Calculations on a Si dangling bond (backed by two Ge and one Si) with added O near the interface of HfO2/SiO2 on Si0.75Ge0.25(001) strained to Si (0.6 Å into the Si0.75Ge0.25 from interface 4, lower (001) face of Si0.75Ge0.25 against SiO2) with HSE06 (remark: one site in one model; shallow levels aren't counted; a lower structure may be missing; the passivant also bonds to other atoms) yield a stable charge from the valence band maximum to the conduction band minimum of Si0.75Ge0.25 of -1 e.
With HISS, we obtain for a Si dangling bond (backed by three Si) with As in place of the Si near the interface of SiO2 on Si0.75Ge0.25(001) strained to Si (0.8 Å from interface 2 on the Si0.75Ge0.25 side) (remark: one site in one model; shallow levels aren't counted) a stable charge from the valence band maximum to the conduction band minimum of Si0.75Ge0.25 of 0.00 e.